amorphous In-Ga-Zn-O (In:Ga:Zn = 5:1:6), O atom (bonded to 2 In and 2 Zn; 3.67 Å from the defect) at interstitial H (charge -1; as H on metal; nearest metals Zn at 1.7 Å, Zn at 1.9 Å, In at 2.3 Å, Zn at 2.5 Å and Zn at 3.1 Å); HSE06 on r2SCAN geometries (remark: such values missed their lab check; a learned potential made the glass; usually not the lowest form at this charge; includes a lasting rearrangement of the glass); ¹⁷O C_Q 3.54 MHz
amorphous In-Ga oxide (In:Ga = 3:1), O atom (bonded to 3 In; 3.68 Å from the defect) at an O vacancy (charge +2; the missing O was bonded to 4 In; nearest metals In at 2.2 Å, In at 2.4 Å, In at 2.7 Å, In at 2.7 Å and In at 3.3 Å); LAK on r2SCAN geometries (remark: such values missed their lab check; a learned potential made the glass; includes a lasting rearrangement of the glass); ¹⁷O C_Q 5.70 MHz
InGaZnO4 in a low-density amorphous state at 5.24 g/cm³, O atom (bonded to 1 In and 2 Zn; to 1 In, 1 Ga and 2 Zn without the defect; 3.05 Å from the defect) at interstitial H (charge -1; as a hydroxyl; nearest metals Zn at 2.5 Å, Zn at 2.6 Å, In at 2.8 Å, Ga at 2.9 Å and Zn at 3.1 Å); r2SCAN meta-GGA (remark: such values missed their lab check; a learned potential made the glass; the structure isn't a minimum in HSE06; metals trap two of the electrons, and in HSE06 such forms are almost never as stable as charge +1); ¹⁷O C_Q 4.60 MHz; EFG asymmetry parameter η 0.56
amorphous ternary oxide containing gallium and zinc in a mole ratio of 2 to 1, O atom (bonded to 2 Ga and 1 Zn; 3.23 Å from the defect) at an O vacancy with one H 2.2 Å away (charge -1; as H on metal; the missing O was bonded to 2 Ga and 1 Zn; the metals nearest to the vacant site are Ga at 1.2 Å, Zn at 1.9 Å, Ga at 2.4 Å, Ga at 2.7 Å and Zn at 3.1 Å); r2SCAN meta-GGA (remark: such values missed their lab check; a learned potential made the glass; metals trap two of the electrons); ¹⁷O C_Q 4.95 MHz; EFG asymmetry parameter η 0.81